Computed values

* GeHf2SnO8 in P-4m2, #115: DFT (PBEsol) electron effective mass 1.13 m_0
* Si2SnC in P31m, #157: DFT (r2SCAN) electron effective mass 0.36 m_0
* Sc3Al2N5 in C2/m, #12: DFT (r2SCAN) (remark: doubtful) electron effective mass 0.35 m_0
* ZnCdIn4O8 in F-43m, #216: DFT (r2SCAN) electron effective mass 0.19 m_0
* Pb2ZrTiO6 in Amm2, #38: DFT (PBEsol) (remark: doubtful) electron effective mass 0.46 m_0
* Ga3Te2Se in Cm, #8: DFT (LDA) electron effective mass 0.19 m_0
* ZrAsBr in P3m1, sheet, 3 layers: DFT (LDA) electron effective mass 1.24 m_0
* Zn3Ga2GeO8 in Cm, #8: PBE+D3(BJ) electron effective mass 0.18 m_0